Computed values

Q: What does GGA-PBEsol give for Cu2MnZrS4 (space group Fmm2)?
A: The ΔEf is -0.75 eV per atom.

Task: estimate the r2SCAN+D3(BJ) result for ZrSn₂S₆ (space group P-31c).
Answer: V/N 23.2 Å³ per atom